Computed values

Mo3Zr3SiC5 (R3m); DFT-r2SCAN; ΔEf -0.58 eV per atom
Nb2CsO6 (Fd-3m); DFT-r2SCAN; ΔEf -2.56 eV per atom
MnNbB4 (Immm); DFT-r2SCAN; ΔEf -0.50 eV per atom
YLa3Si8 (P6/mmm); DFT-r2SCAN; ΔEf -0.63 eV per atom
ZrBa2Rb2Sb2Te2 (C2/c); DFT-r2SCAN; ΔEf -1.18 eV per atom
Ta2AgKSi4O14 (Cmm2); DFT-r2SCAN; ΔEf -2.82 eV per atom
Ti2O2F (I4/mmm), non-spin-polarized; DFT-r2SCAN; ΔEf -3.09 eV per atom
AlZn4Cu5 (R-3m); DFT-r2SCAN; ΔEf -0.14 eV per atom
Nb8Ta4ZrHf3 (Pm-3m); DFT-PBEsol; ΔEf 0.06 eV per atom
Pd2ThS4 (I41/a); DFT-r2SCAN; ΔEf -1.23 eV per atom
Ir3Pt2Tl3Te10 (C2/m); DFT-r2SCAN; ΔEf -0.32 eV per atom
BaSr5Zn6(CN2)12 (C222); HSEsol; ΔEf -0.47 eV per atom
Al7Hf6 (R-3m); DFT-r2SCAN; ΔEf -0.49 eV per atom
NbFeO4 (P-42_1m); r2SCANh; ΔEf -2.45 eV per atom
AgKTe (P6_3/mmc); r2SCAN+rVV10; ΔEf -0.74 eV per atom
Cu4Tl3RbO4 (Cm); r2SCAN+U; ΔEf -0.76 eV per atom
CeBa2O4 (Pbam); DFT-r2SCAN; ΔEf -3.25 eV per atom
Sc2B2Se (P-6m2); DFT-r2SCAN; ΔEf -1.15 eV per atom
Ga3P4H3 (Cmc2_1); HSEsol; ΔEf -0.26 eV per atom
Au4TiZr2 (I4mm); DFT-r2SCAN; ΔEf -0.57 eV per atom
CoNiO3 (R-3); r2SCAN+U; ΔEf -1.05 eV per atom
Lu4C3 (I-43d); r2SCAN+rVV10; ΔEf -0.51 eV per atom
Rh2FeSc (P4/mmm); DFT-r2SCAN; ΔEf -0.62 eV per atom
Nd3SrTe4 (R-3m); DFT-r2SCAN; ΔEf -1.75 eV per atom